Simulation summary

- TaNb₂Se₃ (R32, No. 155): r2SCAN volume 17.7 Å³ per atom